{"formula": "Ge2Sb4Se3Te5", "case": "ultrathin sheet", "xc": "DFT (PBEsol)", "remark": "doubtful", "ionisation energy [eV]": 5.67}
{"formula": "monoclinic ZnTiAs2S8", "sg": "#5", "case": "ultrathin sheet, layer count 2", "xc": "rev-vdW-DF2", "ionisation energy [eV]": 6.08}
{"formula": "Sb2Se2Te", "case": "substitutional silicon on the antimony site (next to 6 Se) in a sheet, biaxial strain ε_∥ = -1.6%, Si doping level 12.5%", "xc": "HSE06 hybrid DFT", "remark": "doubtful", "ionisation energy [eV]": 5.23}
{"formula": "trigonal Sn2GeSe6", "sg": "#162", "case": "ultrathin sheet, layer count 2", "xc": "DFT-LDA", "ionisation energy [eV]": 6.01}
{"formula": "rhombohedral GeTe(11-20) slab", "case": "8.4 Å thick layer", "xc": "DFT-LDA", "ionisation energy [eV]": 5.10}
{"formula": "monoclinic Te2GeO6(0 1 0) slab", "sg": "#14", "case": "6.9 Å thick layer", "xc": "DFT (PBEsol)", "ionisation energy [eV]": 6.67}
{"formula": "ordered Ga0.5Al0.5Te", "case": "ultrathin sheet", "xc": "optB86b-vdW", "remark": "doubtful", "ionisation energy [eV]": 5.29}
{"formula": "theophrastite (H2NiO2)", "case": "ultrathin sheet, 1-layer slab", "xc": "HSE03", "ionisation energy [eV]": 4.01}
{"formula": "LiBO2", "sg": "I-42d", "case": "(110) surface, 6.0 Å film", "xc": "PBEsol+D3", "ionisation energy [eV]": 6.30}
{"formula": "rock-salt NaBr", "sg": "Fm-3m", "case": "(110) surface, 10.6 Å film", "xc": "SCAN", "ionisation energy [eV]": 6.25}
{"formula": "anti-PbCl2-type Cs2Se(0 0 1) slab", "case": "10.7 Å thick layer", "xc": "DFT (PBEsol)", "ionisation energy [eV]": 2.82}
{"formula": "BiSbSe2Te", "sg": "R3m", "case": "sheet, 3 layers", "xc": "PBE+D3", "ionisation energy [eV]": 5.26}